compound  system  functional  remark  result
reaction MoH2Cp2(g) + 10 NH3(g) → Mo(s) + 10 HCN(g) + 16 H2(g)  -  optB88-vdW//rev-vdW-DF2  this method missed its lab check, putting depositions too far uphill  electronic reaction energy 19.19 eV; reaction free energy with each gas at 1 bar (200 °C) 5.97 eV; reaction free energy with each gas at 1 bar (300 °C) 3.95 eV; reaction free energy with each gas at 1 bar (400 °C) 1.89 eV
Si-doped monoclinic ZrO2 (P21/c) with 6.25% of cation sites substituted  in-plane lattice fixed to the polar phase's (111) plane at -1% biaxial strain, most stable orientation of this phase, one Zr30Si2O64 special quasirandom structure  r²SCAN  not checked against measurements; the monoclinic phase is strongly distorted  shortest edge of the pseudocubic cell 5.056 Å; middle edge of the pseudocubic cell 5.224 Å; longest edge of the pseudocubic cell 5.421 Å
bare Ru(0001)  Si atom (bonded to 3 Cl and Si; one of 2 alike) of intact adsorbed Si2Cl6, coverage 0.99 per nm²  r²SCAN ΔSCF on r²SCAN+rVV10 geometries  not checked against measurements; at best metastable, as a reacted form is lower  core-level Si 2p3/2 binding-energy shift (relative to Si bonded to 3 Cl and Si in gaseous Si2Cl6, after adding the adsorbate-free surface's work function) -1.21 eV; initial-state part of the Si 2p3/2 shift (relative to Si bonded to 3 Cl and Si in gaseous Si2Cl6, after adding the adsorbate-free surface's work function) 1.08 eV; final-state (screening) part of the Si 2p3/2 shift (relative to Si bonded to 3 Cl and Si in gaseous Si2Cl6, after adding the adsorbate-free surface's work function) -2.29 eV
gas-phase dissociative ionization e⁻ + SiH2(NEt2)2 → SiH(NEt2)2 + H⁺ + 2 e⁻  -  ωB97M-V//ωB97X-D3(BJ)  not checked against measurements  thermochemical threshold energy at 0 K 17.43 eV